Simulation summary

## (213) Zn$_3$RuO$_4$ surface (I4/mmm)
r²SCAN results
vacuum work function: 4.56 eV